DFT results

Pd₂₀Te₇ [R3̄]; r²SCAN; width of the spectral range with hyperbolic behavior 0.00 eV; chroma in the L*a*b* color space 4; color coordinate L* 77; a* value 2; b* (yellowness/blueness) 4; smallest principal plasma frequency ħω_p 2.14 eV
D019 MoRh₃ [P6₃/mmc]; r²SCAN; width of the spectral range with hyperbolic behavior 0.00 eV; chroma in the L*a*b* color space 3; color coordinate L* 86.2; a* value 1; b* (yellowness/blueness) -3; smallest principal plasma frequency ħω_p 4.85 eV
Mo9Se11 [P63/m]; r²SCAN; width of the spectral range with hyperbolic behavior 0.00 eV; chroma in the L*a*b* color space 2; color coordinate L* 66.8; a* value -2; b* (yellowness/blueness) -1; smallest principal plasma frequency ħω_p 0.54 eV
Sr₃Pt₃Si [C2/m]; r²SCAN; width of the spectral range with hyperbolic behavior 0.00 eV; chroma in the L*a*b* color space 4; color coordinate L* 69; a* value 4; b* (yellowness/blueness) -2; smallest principal plasma frequency ħω_p 1.64 eV
Ti₂WSi₂ [P4/mbm]; r²SCAN; width of the spectral range with hyperbolic behavior 0.00 eV; chroma in the L*a*b* color space 2; color coordinate L* 75.6; a* value -1; b* (yellowness/blueness) 1; smallest principal plasma frequency ħω_p 2.83 eV
Fe₄Al₃ [I4/mmm]; r²SCAN; width of the spectral range with hyperbolic behavior 0.00 eV; chroma in the L*a*b* color space 3; color coordinate L* 77; a* value 3; b* (yellowness/blueness) -1; smallest principal plasma frequency ħω_p 2.11 eV
Cu₂TiTe₃ [C2/m]; r2SCAN+rVV10; width of the spectral range with hyperbolic behavior 0.00 eV; chroma in the L*a*b* color space 0.0; color coordinate L* 71; a* value 0.00; b* (yellowness/blueness) 0.0; solar absorptance α_s (flat surface) 58 %
ZrTa2C3 [P-3m1]; r²SCAN; width of the spectral range with hyperbolic behavior 0.00 eV; chroma in the L*a*b* color space 24; color coordinate L* 66; a* value 19; b* (yellowness/blueness) 15; smallest principal plasma frequency ħω_p 6.28 eV
TaAl₅ [P4/nmm]; r²SCAN; width of the spectral range with hyperbolic behavior 0.00 eV; chroma in the L*a*b* color space 1; color coordinate L* 83; a* value 1; b* (yellowness/blueness) -1; smallest principal plasma frequency ħω_p 2.70 eV
BaSn₂Bi [Cm]; r2SCAN+rVV10; width of the spectral range with hyperbolic behavior 0.00 eV; chroma in the L*a*b* color space 2; color coordinate L* 83; a* value 0.00; b* (yellowness/blueness) 2; smallest principal plasma frequency ħω_p 2.43 eV
Sc3S4 [R3m]; r²SCAN; width of the spectral range with hyperbolic behavior 0.53 eV; chroma in the L*a*b* color space 10; color coordinate L* 53; a* value -6; b* (yellowness/blueness) -8; smallest principal plasma frequency ħω_p 0.19 eV
Fe₅SiB₂ [I4/mcm]; r²SCAN; width of the spectral range with hyperbolic behavior 0.00 eV; chroma in the L*a*b* color space 4; color coordinate L* 77; a* value 0.00; b* (yellowness/blueness) 4; smallest principal plasma frequency ħω_p 3.89 eV